Computed values

DFT (PBE) run on zinc-blende ZnS [No. 216], -2.4% uniaxial strain along [110], other dimensions held finished: static εr = 9.1 [observed: unstrained ZnS (cubic, F-43m): static permittivity = 8.4]